{"formula": "Ru(0001) slab with H adatoms in threefold fcc sites at full monolayer coverage", "case": "Zr atom (bonded to 4 N, and to 3 Ru of the surface) of intact adsorbed Zr(NMe2)4, coverage 0.99 per nm²", "xc": "RPBE ΔSCF on r2SCAN+rVV10 geometries", "remark": "its lab check passed, but had no case like this; partly dissociated, with a bond stretched by over 18%; its calibration, in a metal, may not carry over; a bond of the surface opens; less sure for a transition metal in a compound", "core-level Zr 3d5/2 binding energy (from the Fermi level, calibrated to one measured line) [eV]": 180.19}